Compound; Space group; Case; Functional; Remark; Surface energy σ [J/m²]
trigonal RbLiHgF6 (11-20) surface; #149; 8.1 Å slab; HSE12s+SOC; doubtful: it includes the strain energy of another functional's geometry; 0.05
tetragonal HfAuAg (100) surface; #129; 5.1 Å slab; HSE06; doubtful: it includes the strain energy of another functional's geometry; 1.62
orthorhombic Hf2TaNbGe2 (100) surface; #71; 3.8 Å slab; PBEsol; -; 2.44
tetragonal TaWMoSi6 (110) surface; #107; 9.1 Å slab; rev-vdW-DF2; doubtful: it includes the strain energy of another functional's geometry; 2.50
cubic Co2GaGe (110) surface; #225; 8.1 Å slab; r²SCAN; doubtful: it includes the strain energy of another functional's geometry; 1.22
Y5Pd4In; P4/mmm; (101) surface, 6.9 Å film; rev-vdW-DF2; doubtful: it includes the strain energy of another functional's geometry; 1.54
monoclinic Sr2ZnO3 (001) surface; #15; 5.9 Å slab; HSE06; -; 1.03
La2YNi; Pnma; (110) surface, 8.6 Å film; r²SCAN; doubtful: it includes the strain energy of another functional's geometry; 0.89
tetragonal ZrV2B2 (100) surface; #139; 8.5 Å slab; PET-OMat-S (machine-learned potential); -; 2.89
HfPd6Zn5; Cmmm; (010) surface, 18.1 Å film; HSE12; doubtful: it includes the strain energy of another functional's geometry; 1.42
tetragonal Fe2PtPdNi2 (110) surface; #123; 7.4 Å slab; HISS; doubtful: it includes the strain energy of another functional's geometry; 1.49
MgV2Ir3; P4/mmm; (101) surface, 8.2 Å film; BLYP; doubtful: it includes the strain energy of another functional's geometry; 1.95
monoclinic Mn2VS4 (110) surface; #12; 9.2 Å slab; HSE06; doubtful: it includes the strain energy of another functional's geometry; 0.49
orthorhombic Ag2CuAl2 (010) surface; #44; 3.8 Å slab; HSE06; doubtful: it includes the strain energy of another functional's geometry; 1.14
Co2NiSi3; P-3m1; (10-10) surface, 13.5 Å film; PBEsol; -; 1.47
Zn3SSeTe; Imm2; (100) surface, 6.1 Å film; r²SCAN; -; 0.41